At the PBEsol level, Be2Si2P3As [C2] shows a polycrystalline shear wave velocity of 4.774 km/s and a Debye temperature (elastic) of 610.9 K.